Simulation summary

optB88-vdW//rev-vdW-DF2 gives CH3CNH_ads on platinum (111) (remark: the same calculation in rev-vdW-DF2 missed its lab check) a reaction energy to form it from the gases CH4, NH3 and H2 of 1.28 eV.

optB88-vdW//rev-vdW-DF2 gives the N2H4 adsorbate on Ru(10-15) precovered with ethylcyclopentadienyl at an areal density of 1.8 nm⁻² (A = 1.69 nm²) (remark: the same calculation in rev-vdW-DF2 missed its lab check on clean surfaces; the clean surface's cell may differ in width) a ΔE_ads relative to the clean surface (positive = weaker adsorption) of 0.50 eV.

r²SCAN molecular dynamics predicts that the recoil ejection of Br from the surface of clean Al(110) surface after addition of 1.1 Br/nm² (Br knocked outward at 0° to the surface normal, no atom higher, 1 Br-Al bond to the substrate, 0.90 nm² supercell at 0 K) (remark: this method missed its lab check on differences between elements' cohesive energies) has a minimum recoil energy for the Br to leave as BrAl of 3.24 eV.

HSE gives wurtzite AlN with In on 8.33% of the cation sites and Gd on 8.33% of the cation sites (stress-free, one quasi-random Al40In4Gd4N48 cell) (remark: not checked against measurements) an a of 3.201 angstrom and a c lattice parameter of 5.101 angstrom.

DD-PBE0 on HSE06 geometries gives a substitutional Ni impurity at the Ti site (Ni_Ti) in anatase TiO2 (charge -2, spin 1, about D2d symmetry, nucleus: Ti with 6 O at 1.83 to 2.00 Å, 3.74 Å from the atom with the most spin, mean of 4 alike) a spin density integrated over the atom's Voronoi cell of 0.016 electrons.

HSE06-D3(BJ)//r²SCAN+rVV10 predicts that the ligand transfer F* + B(NMe2)3 → NMe2* + BF(NMe2)2, which hands NMe2 to a top Zn atom (originally bonded to 4 F and 1 O) on (10-10) surface of fluorinated wurtzite-type ZnO, 11.9 F atoms/nm² (cell area 1.34 nm²) (remark: not checked against measurements; the surface is metastable, as it has a lower form) has an E_rxn for the most stable form of the surface found, isolated reactants to isolated products of -0.61 eV.

G0W0@ωB97X-D3(BJ)//ωB97X-D3(BJ) predicts that gaseous VOF (name: fluorooxovanadium) (remark: not checked against measurements) has an IE of occupied level 7, numbered from the top with degenerate levels merged of 34.8 eV.

PBEsol on r²SCAN+rVV10 geometries predicts that a freestanding (100)-oriented Hf0.5Zr0.5O2 thin film 4 cation layers thick, cut from the ferroelectric orthorhombic Pca2_1 phase (polarized along c, alternating planes of hafnium and zirconium, 2 oxygen per 26 Å² of each face exchanged for 2 fluorine apiece) (remark: not checked against measurements; the bare film is only metastable) has a total-energy change per oxygen atom of the bare film replaced by 2 F, with uptake of HF and release of H2O (exothermic if negative) of -2.015 eV.

RPBE on r²SCAN geometries gives Fe diffusion by exchange with a vacancy in hexagonal Ti5Si3 (P63/mcm) (Ti-site substitutional–vacancy pair, vacancy also on the Ti site) a transition-state iron magnetic moment of 1.60 μB.

r²SCAN-D4/SMD//B3LYP-D4 predicts that the aqueous reaction H2O2 + Sn(OH)3(OSnF2(OH)) → SnF2(OH)(OOH) + Sn(OH)4 (undissociated molecules at 1 mol/L in pure water, no explicit solvent) (remark: checked against only a few measurements) has a change in Gibbs energy on reaction at 25 °C of 9.7 kJ/mol.

harmonic transition-state theory on optB88-vdW//rev-vdW-DF2 gives H loss from SiH4* to form SiH3* and H* on the Si-terminated (112) facet of tetragonal-phase WSi2 already carrying 7.2 Si adatoms per nm² (A = 1.24 nm²) (remark: the same calculation in rev-vdW-DF2 missed its lab check on clean surfaces' barriers) a log10(k_1/s⁻¹), forward step, T = 200 °C of 3.1, a log10(k_1/s⁻¹), forward step, T = 300 °C of 4.4, a log10(k_1/s⁻¹), forward step, T = 400 °C of 5.4 and a log10 of the reaction probability per gas-surface collision at 300 °C of -6.7.

rev-vdW-DF2//r²SCAN+rVV10 gives the reaction Ca* + CH3OH(g) → Ca(OCH3)* + H* (on O) at a top Ca atom (originally bonded to 5 O) on CaO (100) surface, no adsorbates (cell area 1.37 nm²) (remark: not checked against measurements) a reaction energy of the ligand's uptake of -0.98 eV.